compound; symmetry; functional; calculated VBM–CBM gap [eV]
rhombohedral SiSn; #160; DFT-LDA; 0.00
cubic PbRuO3; #221; revTPSS; 0.00